DFT results

S2SeSn2Te (P3m1) by rVV10 => volume 26.8 Å³ per atom
gallium aluminum nitride Ga2Al3N5 (I4/mmm), external pressure of 4 GPa by LAK => volume 8.7 Å³ per atom